Calculated properties

compound; case; functional; ΔE_ads (negative means binding) [eV]
CO2 on clean monoclinic HfO2(-111); undissociated, 0.76 molecules/nm²; rev-vdW-DF2//r²SCAN+rVV10; -1.08